Calculated properties

r2SCAN run on Y2RhIr3P4 [P-4m2] finished: states at the Fermi level = 0.42 per eV per atom
r2SCAN run on hexagonal La-Ir-Pt-Zn compound La3IrPt2Zn3 [P-62m] finished: mean Bader basin volume (La) = 21.2 Å³, mean Bader basin volume (Ir) = 25.3 Å³, mean Bader basin volume (Pt) = 27.7 Å³, mean Bader basin volume (Zn) = 16.6 Å³
r2SCAN run on Zr5Si3 [I4/mcm] finished: mean Bader charge (Zr) = 1.09 e, mean Bader charge (Si) = -1.82 e
r2SCAN run on La3Rh2Zn4 [C2/m] finished: elastic constant (C46) = 5.0 GPa
r2SCAN run on rhombohedral Ag6Se2ClF [R3] finished: hole mass (in the ab plane) = 2.0 m_e, hole mass (along c) = 2.5 m_e
r2SCAN+U run on rhombohedral FeAuF6 (iron gold fluoride) [R-3] finished: bulk over shear modulus = 1.09, longitudinal sound speed = 3.13 km/s, transverse sound speed = 2.01 km/s, mean sound speed = 2.21 km/s, Debye temperature = 276 K, minimum lattice thermal conductivity = 0.70 W/(m K)
r2SCAN run on monoclinic Sr2CuF7 (strontium copper fluoride) [C2/c] finished: mean Bader basin volume (Sr) = 16.6 Å³, mean Bader basin volume (Cu) = 9.6 Å³, mean Bader basin volume (F) = 15.4 Å³
r2SCAN+SOC run on monoclinic AuK4HCl2 [P2/m] finished: r2SCAN gap with the coupling = 2.83 eV